hafnium oxide (HfO2) [Pca21], Si incorporated on the Hf sublattice next to the O self-interstitial, charge -1, spin 1/2, about C1 symmetry, nucleus: Hf with 8 O at 2.08 to 2.36 Å, 2.13 Å from the atom with the most spin by HSE (remark: this charge is never the stable one; the electron may be partly the host's own; the isotropic part lacks core polarization) -> isotropic hyperfine coupling constant of ¹⁷⁷Hf -18.9 MHz, dipolar ¹⁷⁷Hf hyperfine coupling constant T (A∥ = a_iso + 2T) -0.63 MHz